[r2SCAN meta-GGA] interstitial H in loosely packed, low-density amorphous InGaZnO4 (4.75 g/cm³), charge -1, with H bonded to Zn at 1.64 Å, In at 2.12 Å, Zn at 2.13 Å, and 2.48 Å from the nearest O (remark: a learned potential made the glass; this method's wavenumbers just missed their lab check): highest hydrogen mode frequency, harmonic = 1554 cm-1, Bader atomic charge of H = -0.47 e